Formula  Space group  Functional  ΔHf [eV/atom]
Ga3 Ge1 Na1  P4/mmm, no. 123  r2SCAN  -0.13